Compound & System & Theory & Remark & Quadrupole coupling C_Q of ⁶⁷Zn [MHz] \\
\hline
low-density non-crystalline InGaZnO$_{4}$ (mass density 5.53 g/cm³) & Zn atom (bonded to 4 O; 3.28 Å from the defect) at an O vacancy (charge 0; the missing O was bonded to 2 In and 1 Ga; nearest metals In at 1.5 Å, In at 2.0 Å, Ga at 2.9 Å, Ga at 3.2 Å and In at 3.2 Å) & LAK on r2SCAN geometries & such values missed their lab check; a learned potential made the glass; the sign means little, as η is near 1 & 46.1 \\